Simulation summary

SiHCl3 adsorbed on bare RuAl(110), coverage 1.00 per nm², reacted: split into SiCl2 (on Ru), H (on Ru) and Cl (on Al and Ru), 1 Si-H and 1 Si-Cl bonds opened by rev-vdW-DF2 (remark: the same calculation in r2SCAN+rVV10 missed its lab check; other products may be lower) => adsorption energy of the reacted state relative to the gas-phase molecule (negative if exothermic) -3.22 eV
Cu_Mo defect in a free-standing 2H-MoS2 monolayer by r2SCAN+rVV10 + SOC (remark: such values missed their lab check) => (+/0) charge transition level above the VBM 0.14 eV, (+/0) charge transition level below the CBM 1.59 eV, vacuum-referenced (+1/0) charge transition level -5.99 eV, (0/-) charge transition level above the VBM 1.06 eV, (0/-) charge transition level below the CBM 0.67 eV, vacuum-referenced (0/-1) charge transition level -5.06 eV
half-monolayer (2×1) phase of O in triply coordinated sites on Mo(110), F atom (bonded to C, and to Mo of the surface; one of 3 alike) of intact adsorbed hexafluorobutadiene, coverage 0.89 × 10¹⁴ cm⁻² by RPBE ΔSCF on r2SCAN+rVV10 geometries (remark: not checked against measurements; a bond of the surface opens) => chemical shift ΔE_b of the F 1s photoelectron line against C4F6 vapour (F on C, 1.31 Å from its non-hydrogen neighbour) once the substrate's work function before adsorption is added -3.83 eV
Br-exchanged Si(110):H (one H per top Si atom) with 4.8 H per nm² converted to Br, reaction H(surface) + 1/2 Br2(g) → Br(surface) + 1/2 H2(g), 1.25 nm² supercell by rev-vdW-DF2//r2SCAN+rVV10 (remark: r2SCAN+rVV10 missed its lab check on metals) => coverage-averaged reaction energy, 0 → this coverage -1.27 eV
free-standing (110) slab of monoclinic (P21/c) HfO2 with 8 cation layers, 1 O removed per 38 Å² of each surface, with 2 F added in place of each by r2SCAN+rVV10 (remark: not checked against measurements; the k-mesh can miss a band edge) => electron affinity from the bulk CBM, averaged over both surfaces 3.92 eV
amorphous SiO2 with 4.1 OH/nm², MoO2Br2 adsorbed on a full inhibitor layer of bis(dimethylamino)dimethylsilane (bound by SiMe2(NMe2)2 + H* → SiC4H12N* + C2H7N; 2.1 per nm²), surface cell area 1.45 nm² by HSE06-D3(BJ)//r2SCAN+rVV10 (remark: not checked against measurements; one patch of a glass that a learned potential made; the slab has a lower form) => energy change on adsorption of the intact molecule (negative if bound) -0.81 eV
reaction TiF3(OH)(g) + e⁻ → TiF3⁻(g) + OH(g) by PBE0-D3(BJ)//ωB97X-D3(BJ) (remark: not checked against measurements) => 0 K thermochemical threshold energy 3.56 eV
V_O–H complex near the a-SiO2/a-InGaZnO4 interface, model 2, within non-crystalline InGaZnO4, 6.6 Å from interface no. 1 by hybrid DFT (HSE06) (remark: one site in one model; a metastable level; the glass itself may hold the carrier; the passivant doesn't stay bonded at the defect; this method missed its lab check) => +2/+1 trap level above the valence band edge of amorphous InGaZnO4 1.85 eV
gas-phase dissociation IrCp(NCMe)⁺ → Ir(NCMe)⁺ + Cp, NCMe: acetonitrile by ωB97M-V//ωB97X-D3(BJ) (remark: not checked against measurements) => energy change on dissociation at 0 K 4.59 eV
gas-phase SiH2Cl2 activation by Pt(CH3)2 through oxidative addition to yield Pt(SiH2Cl)(CH3)2Cl by PW6B95-D3(BJ)//ωB97X-D3(BJ) (remark: the same calculation in ωB97M-V missed its lab check on activation energies) => enthalpy change at 298 K from the separated reactants to the singlet activated complex of step 2 of 2 -55.2 kJ/mol
HfZrO4 [P21], In on Zr's site, an ordered alloy by r2SCAN with HSE06 band edges (remark: the carriers may be the host's own; a charge may not be stable; this method missed its lab check) => highest thermodynamically stable charge state 1 e
CNH adsorbed on W(110) by rev-vdW-DF2 => shortest interfacial C–W bond, adsorbate C to surface W 2.01 Å, shortest interfacial N–W bond, adsorbate N to surface W 2.20 Å, C-N bond length of the adsorbed species 1.40 Å, N-H bond length of the adsorbed species 1.03 Å
an isolated pair of neutral Na and Kr atoms, lowest electronic state found, head-on collision, by centre-of-mass energy by scalar-relativistic LDA (remark: not checked against measurements) => minimum internuclear distance at a collision energy of 1000 eV 0.466 Å, minimum internuclear distance at a collision energy of 3000 eV 0.3055 Å
wurtzite GaN [P63mc], Sb on Ga's site, charge +1, spin 1/2, about C3v symmetry, nucleus: Sb with 4 N at 2.07 to 2.12 Å, part of the defect, 2.12 Å from the atom with the most spin by DD-PBE0 on HSE06 geometries (remark: the isotropic part lacks core polarization) => isotropic ¹²¹Sb hyperfine coupling constant 9708 MHz, anisotropic HFCC A_dip(¹²¹Sb) (with A∥ = A_iso + 2A_dip) -4.32 MHz
cubic GaAs (gallium arsenide) [F-43m, no. 216], (110) APB, laterally displaced from the ideal geometry, in-plane biaxial strain ε = −2% by PBEsol on r2SCAN geometries (remark: not checked against measurements) => planar fault energy 447 mJ/m²
oxygen interstitial (O_i) in a-In-Ga-Zn-O with In:Ga:Zn = 3:2:1, at a site where it rests at charge 0 as a peroxide ion, with O bonded to In at 2.14 Å, In at 2.14 Å, and O bonded to Zn at 1.96 Å, In at 2.24 Å, Zn at 2.30 Å by DFT (r2SCAN) (remark: a learned potential made the glass; not checked against measurements, and a related check on crystals missed; a single hole may be bound too weakly; one site in one model) => (0/-) charge transition level below the CBM 0.96 eV, (-/2-) charge transition level below the CBM 0.90 eV, (0/-) charge transition level above the VBM 0.37 eV, (-/2-) charge transition level above the VBM 0.43 eV